First-principles data

formula	symmetry	case	method	remark	residual resistivity ρ0 [μΩ-cm]	residual resistivity per unit defect concentration [μΩ cm per % of sites]
RhAl	Pm-3m	randomly placed Mg atoms on Al sites, 11.8 per 100 lattice sites, or 24% of the Al sites, atoms at rest, averaged over directions	PBEsol + Kubo-Greenwood	over 15% unsure, as the sampled cells differ; the extrapolation to zero broadening is over 20% unsure	5.9	0.50